compound & symmetry & case & method & theoretical Eg [eV] \\
\hline
Cu₂HgTiS₄ & I4̄2m & +2.25% uniaxial strain along [100], other dimensions held & PBE0 & 1.94 \\